Within DFT-PBEsol, intergranular diffusion of Ni along the Σ5 (310)[001] symmetrical tilt boundary in fcc Rh (remark: the same calculation in r2SCAN missed its lab check) is found to have a relative stability of substitutional Ni (energy above the lowest-energy Ni state there) of 0.00 eV and a ΔE_int for Ni (interstitial or interstitialcy, relative to the most stable Ni state there) of 0.43 eV.